Formula	Space group	System	Method	Remark	Result
alpha-quartz SiO2	No. 154	(Hf_Si + Cu_i) complex, charge +2, spin 1/2, about C1 symmetry, nucleus: O with 2 Si at 1.62 to 1.65 Å, 2.61 Å from the atom with the most spin	DFT-HSE06	-	isotropic ¹⁷O hyperfine constant A_iso -8.82 MHz; ¹⁷O dipolar hyperfine coupling T (A∥ = a_iso + 2T) -2.34 MHz; eQV_zz/h at the ¹⁷O nucleus -4.92 MHz; quadrupole asymmetry parameter 0.72; Voronoi spin population of the atom 0.011 electrons; integrated s spin density inside the atomic PAW sphere 0.001 electrons
monoclinic ZrO2	No. 14	Ni_Zr center, charge 0, spin 1, about C1 symmetry, nucleus: O with 1 Ni at 2.10 Å and 3 Zr at 2.10 to 2.22 Å, 2.1 Å from the atom with the most spin	DFT-HSE06	a lower, rearranged state exists	isotropic ¹⁷O hyperfine constant A_iso -26.4 MHz; ¹⁷O dipolar hyperfine coupling T (A∥ = a_iso + 2T) -5.98 MHz; eQV_zz/h at the ¹⁷O nucleus -1.84 MHz; quadrupole asymmetry parameter 0.24; Voronoi spin population of the atom 0.069 electrons; integrated s spin density inside the atomic PAW sphere 0.006 electrons
monoclinic HfO2	P21/c	Al on Hf's site next to W on Hf's site, charge -2, spin 3/2, about C1 symmetry, nucleus: O with 2 Hf at 2.04 to 2.13 Å and 1 W at 2.16 Å, 2.16 Å from the atom with the most spin	DFT-HSE06	-	isotropic ¹⁷O hyperfine constant A_iso 2.79 MHz; ¹⁷O dipolar hyperfine coupling T (A∥ = a_iso + 2T) 1.17 MHz; eQV_zz/h at the ¹⁷O nucleus -2.42 MHz; quadrupole asymmetry parameter 0.49; Voronoi spin population of the atom 0.070 electrons; integrated s spin density inside the atomic PAW sphere -0.001 electrons
sapphire (Al2O3)	-	(Si_Al + Si_Al) complex, charge +1, spin 1/2, about C1 symmetry, nucleus: O with 1 Si at 1.73 Å and 3 Al at 1.89 to 2.07 Å, 1.73 Å from the atom with the most spin	r2SCAN on HSE06 geometries	this charge is never the stable one; in a test radical the isotropic part was over 25% off the all-electron value	isotropic ¹⁷O hyperfine constant A_iso -93.6 MHz; ¹⁷O dipolar hyperfine coupling T (A∥ = a_iso + 2T) -7.85 MHz
ordered Hf0.5Zr0.5O2	No. 7	(Mg_Hf + Sr_Hf) complex, polar orthorhombic phase, Hf and Zr in alternate (001) planes, charge -1, spin 1/2, about C1 symmetry, nucleus: O with 2 Zr at 2.11 to 2.22 Å, 1 Hf at 2.18 Å, 1 Mg at 2.24 Å and 1 O at 2.40 Å, 3.14 Å from the atom with the most spin	PBEsol on HSE06 geometries	this charge is never the stable one	isotropic ¹⁷O hyperfine constant A_iso -15.7 MHz; ¹⁷O dipolar hyperfine coupling T (A∥ = a_iso + 2T) -16.5 MHz; Voronoi spin population of the atom 0.104 electrons
beta-Ga2O3	-	(Ge_Ga + N_O) complex, charge +1, spin 1/2, on the Ga site with 4 O at a mean 1.84 Å and the O site with 3 Ga at a mean 1.87 Å, about C1 symmetry, nucleus: O with 3 Ga at 1.85 to 1.95 Å, 2.66 Å from the atom with the most spin	PBEsol on HSE06 geometries	-	isotropic ¹⁷O hyperfine constant A_iso -18.7 MHz; ¹⁷O dipolar hyperfine coupling T (A∥ = a_iso + 2T) -16.9 MHz; eQV_zz/h at the ¹⁷O nucleus 4.45 MHz; Voronoi spin population of the atom 0.103 electrons